Crystal  Space group  Case  Theory  Result
LuNbO4  No. 115  -  DFT (PBE)  hole conductivity effective mass (directional harmonic mean) 1.431 m0
BiPS4  No. 82  cell parameters taken from InPS4  DFT (PBEsol)  calculated min. direct gap 1.047 eV
body-centered cubic Ag  -  -  PET-OMat-S (machine-learned potential)  single-crystal elastic constant C11 84.33 GPa; single-crystal elastic constant C12 90.93 GPa; single-crystal elastic constant C44 51.02 GPa
CrPSe4  -  two-dimensional crystal, +3% equibiaxial in-plane strain  HSE06 hybrid DFT  calculated VBM–CBM gap 1.24 eV